Computed values

Compound & System & Method & Result \\
\hline
reactant complex of the gas-phase ligand exchange PtH(CH3)2Cp + BH3 → PtH2(CH3)Cp + BH2CH3 & singlet state & ωB97X-D3(BJ) & interatomic distance R(Pt-C) for the bond cleaved during the reaction 2.06 Å; Mayer bond order for the platinum–carbon bond that undergoes cleavage in the reaction 0.96; interatomic distance R(B-H) for the bond cleaved during the reaction 1.20 Å; Mayer bond order for the boron–hydrogen bond that undergoes cleavage in the reaction 0.98; r(Pt–H) for the bond made in the reaction 2.87 Å; bond order (Mayer) of the Pt–H bond formed on going from reactants to products 0.00 \\
gas-phase protolysis Pt(CH3O)(MeCp)(CH3)2 + CH3OH → Pt(CH3O)2(MeCp)(CH3) + CH4 & - & ωB97X-D3(BJ) & Pt–C bond distance (reacting bond, first reactant) 2.05 Å; Mayer bond order (MBO) of the reactive Pt–C bond in the first reactant 0.95; Hirshfeld atomic charge on platinum in reactant 1 0.55 e; second reactant's reacting H–O bond length 0.96 Å; Mayer bond order in reactant 2 of the H–O bond involved in the reaction 0.98 \\
Pt(CH$_{2}$CHCH$_{2}$)$_{2}$ + SiCl(CH$_{3}$)$_{3}$ → Pt(CH$_{2}$CHCH$_{2}$)Cl + Si(CH$_{2}$CHCH$_{2}$)(CH$_{3}$)$_{3}$ (gas-phase ligand exchange) & - & ωB97X-D3(BJ) & Pt–C bond distance (reacting bond, first reactant) 2.11 Å; Mayer bond order (MBO) of the reactive Pt–C bond in the first reactant 1.77; Hirshfeld atomic charge on platinum in reactant 1 0.27 e; second reactant's reacting Si–Cl bond length 2.08 Å; Mayer bond order in reactant 2 of the Si–Cl bond involved in the reaction 1.09; charge on the silicon centre in the second reactant by Hirshfeld partitioning 0.39 e \\